DFT-PBEsol run on Ba₂AuN (R-3m) (remark: doubtful) finished: directionally averaged hole effective mass (harmonic mean) = 0.437 m0
r2SCAN+rVV10 run on PdN2O6 (P21/c) finished: directionally averaged hole effective mass (harmonic mean) = 3.489 m0
DFT-HSE06 run on BaCaZnN2 (I4mm) (remark: doubtful) finished: directionally averaged hole effective mass (harmonic mean) = 0.695 m0
DFT-PBEsol run on Sr₂Ca₂Bi₂S (I4/mmm) finished: directionally averaged hole effective mass (harmonic mean) = 0.185 m0, arithmetic mean of the Voigt and Reuss shear moduli = 25.19 GPa, E_VRH = 61.86 GPa, elastic stiffness constant C11 = 91.40 GPa, elastic stiffness constant C12 = 9.58 GPa
vdW-DF-cx run on Rb4Zn2PbSn (Amm2) finished: directionally averaged hole effective mass (harmonic mean) = 1.091 m0
MS1 run on Li₂AlGaSe₄ (Pc) finished: directionally averaged hole effective mass (harmonic mean) = 0.554 m0
DFT-r2SCAN run on Cd₂Zn₄STe₅ (Cm) finished: directionally averaged hole effective mass (harmonic mean) = 0.251 m0
DFT-r2SCAN run on In₃AlAs₄ (Fmm2) finished: directionally averaged hole effective mass (harmonic mean) = 0.115 m0
vdW-DF-C09 run on Li₂AgAsSe₂S₂ (Fmm2) finished: directionally averaged hole effective mass (harmonic mean) = 1.126 m0, enthalpy of mixing ΔH_mix from the I-42m end members Li₂AgAsS₄ and Li₂AgAsSe₄ = 1.557 meV per atom
DFT (LDA) run on PdTl₂Cl₆ (Fm-3m) (remark: doubtful) finished: directionally averaged hole effective mass (harmonic mean) = 1.769 m0
DFT-r2SCAN run on Ba₄SbAsH₂ (Imma) finished: directionally averaged hole effective mass (harmonic mean) = 0.413 m0, enthalpy of mixing ΔH_mix from the P4/nmm end members Ba₂SbH and Ba₂AsH = 9.161 meV per atom
DFT-r2SCAN run on CdZn₃Te₄ (Pmm2) finished: directionally averaged hole effective mass (harmonic mean) = 0.226 m0
DFT-PBEsol run on Ti₄Ru₆Bi₂SbAs (Cm) (remark: doubtful: the gap is so narrow that the bands may be inverted) finished: directionally averaged hole effective mass (harmonic mean) = 0.562 m0
DFT-PBEsol run on Ca₈Bi₃AsO₂ (Amm2) finished: directionally averaged hole effective mass (harmonic mean) = 0.211 m0, enthalpy of mixing ΔH_mix from the I4/mmm end members Ca₄Bi₂O and Ca₄As₂O = 5.291 meV per atom
DFT-HSE06 run on K₅LiSb₂ (R-3m) (remark: doubtful) finished: directionally averaged hole effective mass (harmonic mean) = 1.079 m0
rev-vdW-DF2 run on InGaS₃ (Cmc2₁) finished: directionally averaged hole effective mass (harmonic mean) = 0.767 m0
DFT-PBEsol run on BeHg₃TeS₃ (R3m) finished: directionally averaged hole effective mass (harmonic mean) = 0.851 m0, arithmetic mean of the Voigt and Reuss shear moduli = 20.14 GPa, E_VRH = 54.03 GPa, maximum zone-centre phonon frequency ω_max of the modelled cell = 505.1 1/cm, enthalpy of mixing ΔH_mix from the P-43m end members BeHg₃Te₄ and BeHg₃S₄ = 21.07 meV per atom, Poisson's ratio (Hill) = 0.341
DFT-r2SCAN run on TiSiC2 (P3m1) finished: directionally averaged hole effective mass (harmonic mean) = 0.394 m0
DFT-PBEsol run on CsRbAs₃ (Fmmm) finished: directionally averaged hole effective mass (harmonic mean) = 0.466 m0
DFT-PBEsol run on RbInP (C2/m) finished: directionally averaged hole effective mass (harmonic mean) = 0.486 m0, arithmetic mean of the Voigt and Reuss shear moduli = 19.47 GPa, E_VRH = 47.62 GPa, Poisson's ratio (Hill) = 0.223, longitudinal acoustic velocity (polycrystalline average) = 3.463 km/s
DFT-PBEsol run on LiBaGaP₂ (C2/m) finished: directionally averaged hole effective mass (harmonic mean) = 0.317 m0, arithmetic mean of the Voigt and Reuss shear moduli = 30.85 GPa, E_VRH = 76.51 GPa, Poisson's ratio (Hill) = 0.240, longitudinal acoustic velocity (polycrystalline average) = 4.593 km/s
DFT-HSE06 run on Cs₂CaH₄ (I4/mmm) finished: directionally averaged hole effective mass (harmonic mean) = 1.095 m0
r2SCAN+rVV10 run on Cs2KCrBr6 (Fm-3m) (remark: doubtful) finished: directionally averaged hole effective mass (harmonic mean) = 1.756 m0
SCAN+rVV10 run on HgPtCl6 (C2/m) finished: directionally averaged hole effective mass (harmonic mean) = 1.761 m0